Calculated properties

triclinic ordered PtSSe0.5Te0.5 (space group P1), Cm ordering, 54% unlike pairs | PET-OMAD-S (machine-learned potential) (remark: doubtful: it includes the strain energy of another functional's geometry) | energy relative to the Cm order with 46% unlike pairs -5.607 meV/atom